Simulation summary

ThU3S4 [Cmmm]; r²SCAN; Th magnetic moment: -0.04 μ_B
Ba3MgPt2O9 [P-3m1]; r²SCAN; Pt magnetic moment: 0.31 μ_B
AgPuH2Cl8 [P-1]; r2SCAN+rVV10; Ag magnetic moment: -0.34 μ_B; Pu magnetic moment: 3.81 μ_B
KMg4Mn6O15 [Im-3m]; r2SCAN+U; Mn magnetic moment: 3.09 μ_B